When thermal ALD of RhSi on Si-terminated MnP-type RhSi(011) (axes b < a < c) from [RhCl(CO)2]2, then Si3H8 (doses: 10 Pa for 2 s then 100 Pa for 10 s, with 5 s purges) is calculated with a mean-field microkinetic model on optB88-vdW//rev-vdW-DF2 (worse than guessing on published processes) (remark: this model missed its lab check; growth from the precursor alone may be false; the model has no sink for the precursor's carbon, so any that stays limits growth; some by-products' volatility is assumed; saturation is unsure, as dense layers rebuild the surface; self-limited growth), the net number of Rh atoms deposited per unit area per cycle at 200 °C is 5.2 atoms/nm² and the net number of Si atoms deposited per unit area per cycle at 200 °C is 6.9 atoms/nm².

We ran PBEsol on Cr on Ga's site in beta-Ga2O3 (space group C2/m) (octahedral Ga site, neutral, 3 unpaired electrons) and found that its radial distance R of the 3 nearest O atoms from Cr is 1.96 Å, its k_stretch(Cr–O) for the 3 nearest O atoms is 6.6 eV/Å², its Cr–O distance (4th nearest O atom) is 1.99 Å, its bond-stretching force constant k between Cr and its 4th closest O atom is 5.1 eV/Å², its Cr–O distance (5th to 6th nearest O atoms) is 2.03 Å and its Cr–O stretching force constant for the 5th to 6th nearest O atoms is 3.5 eV/Å².

When the second intermediate in the aqueous cleavage of the Si-N bond of SiF3-N(SiH3)2 (a cluster model of silicon nitride) by HF with acetic acid (3 further explicit waters, etchant at 1 mol/L, its parts already together, associative path; at this point: adduct) is calculated with B3LYP-D4/C-PCM, the interatomic distance r(Si-N) for the bond to the departing group is 1.956 Å.

When the reaction SiH2N(CH3)2* → N(CH3)2* + SiH2* on Mo(321) is calculated with r2SCAN+rVV10//rev-vdW-DF2 (remark: the same calculation in rev-vdW-DF2 missed its lab check), the activation barrier relative to the adsorbed reactant is 0.40 eV.

When the reaction SiH2(g) + CH3* → CH2(SiH3)* (insertion in a surface bond) at a surface C atom on otherwise H-covered 4H-SiC(000-1) (H on an adjacent C, 0.98 nm² surface cell) is calculated with transition-state theory on RPBE//r2SCAN+rVV10 (remark: not checked against measurements; a structure isn't fully relaxed), the log10 r (r in s⁻¹ per free site), from the gas phase at 1 Torr and 1100 °C is 0.0, the log10 r (r in s⁻¹ per free site), from the gas phase at 1 Torr and 1350 °C is 0.5 and the log10 r (r in s⁻¹ per free site), from the gas phase at 1 Torr and 1600 °C is 0.9.

When a layer of adsorbed Al(CH3) on the Al-terminated γ-TiAl(110) slab (periodic surface cell of 1.37 square nanometres) is calculated with RPBE//rev-vdW-DF2 (remark: not checked against measurements; at best metastable in rev-vdW-DF2), the ΔEf per adsorbate at 10.2 nm^-2 vs. Al(s), CH4(g), H2(g), mean is 0.83 eV and the ΔEf per adsorbate at 11.0 nm^-2 vs. Al(s), CH4(g), H2(g), mean is 0.99 eV.

We ran HSE06 on lead incorporated on the hafnium sublattice in baddeleyite-type HfO2 (lowest-energy configuration for each charge state) (remark: not checked against measurements) and found that its (1+/0) thermodynamic transition level above the valence band edge is 0.25 eV, its pressure dependence of the (+1/0) level above EV, d(ET − EV)/dP is -5 meV/GPa and its pressure coefficient of the (+1/0) transition level relative to the conduction band, as depth below the CBM is 5 meV/GPa.

We ran r2SCAN+rVV10 on the etch step (*Si)3Si(CH3) + HF(g) → (*Si)2SiF(CH3) + *SiH (HF breaking the Si-Si back bond) on slab of Si(111) in which every first-layer atom is bonded to one CH3 (lateral cell size: 1.15 nm²) (remark: its k-points omit Γ, so the gap may be too wide) and found that its HOMO level of the slab before the etch step (E_vac = 0) is -4.10 eV and its E_LUMO − E_vac of the slab before reaction is -2.71 eV.

We ran RPBE//r2SCAN+rVV10 on HfCl4 adsorbed on W(110), with half a layer of O in threefold hollows (2×1) (1.13 nm² cell) (remark: not checked against measurements) and found that its adsorption energy for molecular (undissociated) adsorption, negative if favorable is 0.08 eV.

When carbon incorporated on the indium sublattice in cubic In3AlAs4 (space group P-43m) (chemically ordered alloy) is calculated with HSE06 + a hydrogenic model with r2SCAN's band mass (remark: spin-orbit coupling matters here, and is left out; this method missed its lab check), the (1+/0) thermodynamic transition level above the valence band edge is 1.04 eV and the (1+/0) thermodynamic transition level below the conduction band edge is 0.00 eV.

When a C atom (in C2H5Zn; bonded to 3 H and C) of reacted ZnEt2 (split into C2H5Zn (on Al) and C2H5 (on Al)) on pristine aluminum (111) substrate (adsorption density 0.91 nm⁻²) is calculated with r2SCAN ΔSCF on r2SCAN+rVV10 geometries (remark: its lab check passed, but had no case like this; other products may be lower; a charge-transfer final state, so the main line may lie higher), the C 1s binding energy (referenced to the Fermi level, calibrated to one measured line) is 284.54 eV.

We ran transition-state theory on rev-vdW-DF2//r2SCAN+rVV10 on bis(cyclopentadienyl)ruthenium adsorbed on a full inhibitor layer of butanal (bound by butanal → C4H7O* + ½ H2; 5.6 per nm²) on bare TiN(100) surface (cell footprint 1.78 nm², gas pressure set to 10 Pa) (remark: not checked against measurements; its electronic state is in doubt; with estimated vibrations) and found that its log10 of the equilibrium site occupancy (fraction of sites) by the intact molecule at 250 °C, neglecting reactions is -8.4.

We ran BEEF-vdW on rev-vdW-DF2 geometries on an ordered monolayer of the carboxylic acid C11H5F17O2 (R-COOH → RCOO* + H*, R = 1H,1H,2H,2H-perfluorodecyl, H* on a surface anion) on TiO2 (anatase, (101) surface, no adsorbates) (areal density 2.07 nm⁻², 2-molecule supercell) (remark: this kind of calculation missed its lab check; such changes were mostly too negative) and found that its vacuum level shift ΔE_vac on coating, excluding band bending is -0.41 eV.

We ran r2SCAN-D4//ωB97X-D3(BJ) on the gas-phase dissociative electron attachment e⁻ + Nb(NtBu)(OH)2 → Nb(NtBu)(OH) + OH⁻ (remark: not checked against measurements; a ground state's spin is unsure) and found that its reaction threshold energy from thermochemistry at 0 K is 3.66 eV.

When an isolated pair of neutral He and Mo atoms (lowest electronic state found, classical scattering by the repulsive part of the potential, by centre-of-mass energy) is calculated with scalar-relativistic PBE0 (remark: not checked against measurements), the transport cross section at 100 eV is 1.61 Å², the transport cross section at 300 eV is 0.811 Å², the transport cross section at 1000 eV is 0.325 Å² and the transport cross section at 3000 eV is 0.113 Å².

We ran harmonic transition-state theory on optB88-vdW//rev-vdW-DF2 on the reaction CH* → C* + H* on Mo/Si-terminated tetragonal MoSi2(110) (remark: the same calculation in rev-vdW-DF2 missed its lab check on barriers) and found that its 200 °C forward rate constant, log10(k/s⁻¹) is -3.0, its 300 °C forward rate constant, log10(k/s⁻¹) is -0.1, its 400 °C forward rate constant, log10(k/s⁻¹) is 1.9 and its log10 of the reverse reaction rate per site in s⁻¹ at unit coverages and 300 °C is 5.7.

When the gas-phase reaction MoF5(SMe) → MoF5 + SMe is calculated with a collision-limit estimate on CCSD(T)//PBE0-D3(BJ) (remark: not checked against measurements), the log10(k∞,max/s⁻¹) at 200 °C is 4.6, the log10(k∞,max/s⁻¹) at 300 °C is 7.2 and the log10(k∞,max/s⁻¹) at 400 °C is 8.9.

We ran r2SCAN on Mg-Hf co-doped wurtzite AlN with 16.7% Mg and 16.7% Hf on the cation sites ((0001) film, εxx = εyy = 0%, single SQS cell (Al32Mg8Hf8N48)) (remark: the same calculation in r2SCAN+rVV10 missed its lab check) and found that its electromechanical coupling coefficient k_t² is 17.4 %.

We ran optB88-vdW//rev-vdW-DF2 on the reaction CHCHCHCHCHO* → CCHCHCHCHO* + H* on Ni(111) (remark: not checked against measurements) and found that its reaction energy with each species adsorbed separately is -0.01 eV.

We ran r2SCAN+rVV10 on one Re atom on free-standing pristine hexagonal bilayer SiO2 (where it lands, in a periodic sheet of 84 atoms) and found that its absolute HOMO level on the vacuum scale, atom side is -4.80 eV and its LUMO energy relative to the vacuum level on the atom's side is -2.79 eV.

When gaseous Sn(OH)(Me-amd)⁻ (doublet, rearranged, anion of: (N,N'-dimethylacetamidinato)(hydroxo)tin) is calculated with ωB97X-D3(BJ), the zero-point energy is 3.905 eV.

When H interstitial in low-density amorphous InGaZnO4 (4.75 g/cm³) (q = -1, hydroxyl with O–Zn = 1.90 Å and O–In = 2.15 Å, next O at 1.72 Å from H) is calculated with r2SCAN (remark: a learned potential made the glass; this method's wavenumbers just missed their lab check), the ν_O-H (harmonic) is 3200 cm^-1, the oxygen–hydrogen bond length is 0.989 Å and the net charge on H by Bader partitioning is 0.63 e.

When cubic BaBi3 (space group Pm-3m) (relaxed using the r2SCAN functional) is calculated with LAK + Boltzmann transport with a constant mean free path (remark: the same calculation in r2SCAN missed its lab check; without dispersion, so weakly bound layers or chains may lie too far apart; the lattice has imaginary phonons at 295 K in one or more functionals), the ordinary RH (295 K, B → 0) is 1.35 ×10⁻¹⁰ m³/C.

When monoclinic P21/c Hf0.5Zr0.5O2 with 6.25% cation-site Y doping and 1.56% of O sites vacant for charge compensation (cell and ions relaxed to zero stress, single Hf15Zr15Y2O63 SQS cell) is calculated with r2SCAN+rVV10, the volumetric mass density is 7.723 g/cm3 and the effective frequency of the polar lattice vibrations is 345 cm^-1.